| compound | case | method | remark | electric quadrupole coupling constant C_Q of the O-17 nucleus [MHz] |
|---|---|---|---|---|
| amorphous InGaZnO_x (In/Ga/Zn molar ratio 1/2/1) | O atom (bonded to 1 In and 2 Ga; 2.91 Å from the defect) at an O vacancy (charge 0; the missing O was bonded to 1 In and 3 Ga; nearest metals Ga at 1.4 Å, In at 2.0 Å, Ga at 2.3 Å, Ga at 2.6 Å and Ga at 3.5 Å) | HSE06 on r2SCAN geometries | such values missed their lab check; a learned potential made the glass | 4.56 |
| amorphous InGaZnO_x (In/Ga/Zn molar ratio 2/3/1) | O atom (bonded to 3 In at 2.12 to 2.16 Å), sample 8, generated by quenching, no defect introduced | LAK on r2SCAN geometries | such values missed their lab check; a learned potential made the glass | 4.97 |